PET-OMAD-S (machine-learned potential) gives monoclinic CaTlInBr₂Cl₂ (Cm) a bulk modulus B0 of 12 GPa.
HSE06+D3(BJ) predicts that monoclinic Hf₃S₂Se₃Te (Cm) has an enthalpy of formation of -1.36 eV per atom.
r2SCAN+D3(BJ) predicts that cubic Ag₃AsSe₄ (P4̄3m) has a density of states within about 0.2 eV of the Fermi energy of 0.385 states/eV per atom.
r2SCAN-L predicts that orthorhombic HfZn₅ (Cmmm) has an atomic volume of 15.6 Å³/atom.